When monoclinic HgMn2SeTe2 (Cm, monoclinic) is calculated with r2SCAN (remark: not the ground state), the largest single-site spin moment (m_max) is 4.527 μB.

When rhombohedral Al2C3N6 (R-3c, rhombohedral) is calculated with PBEsol, the average electron effective mass is 0.98 m0.